{"compound": "Ru", "space_group": "Fm-3m, No. 225", "system": "relaxed (111)[11-2] shear, constant hydrostatic P = 4 GPa, stress and strain measured from the pressurized state", "method": "r2SCAN", "remark": "not checked against measurements; approximate; only a few wavevectors were tested", "true stress at the first instability (by a soft phonon) [GPa]": 15.1, "engineering shear strain at the first instability [%]": 9.8}
{"compound": "monoclinic HfO2", "system": "hafnium-site vanadium, charge -2, spin 3/2, about C1 symmetry, nucleus: O with 2 Hf at 1.98 to 2.06 Å and 1 V at 2.15 Å, 2.15 Å from the atom with the most spin", "method": "r²SCAN on HSE06 geometries", "remark": "in a test radical the isotropic part was over 25% off the all-electron value", "isotropic ¹⁷O hyperfine coupling a [MHz]": 1.12, "axial ¹⁷O hyperfine coupling b (A∥ = a + 2b) [MHz]": -0.22}